First-principles data

We ran DFT-r2SCAN on a Cr substitutional on Hf in monoclinic HfO₂ (total spin moment of 3 μB in the -1 charge state and 4 μB in the -2 charge state) and found that its mass-weighted displacement ΔQ between the charge states (-1/-2) is 6.14 amu^½ Å and its largest displacement of an atom between the charge states (-1/-2) is 0.66 Å.
We ran HISS on interstitial Au in beta-Si3N4 (P63/m) (net spin 1 μB at charge -2 and 0 μB at charge -3) (remark: one charge is never the lowest (negative U)) and found that its mass-weighted displacement ΔQ between the charge states (-2/-3) is 1.43 amu^½ Å and its largest displacement of an atom between the charge states (-2/-3) is 0.13 Å.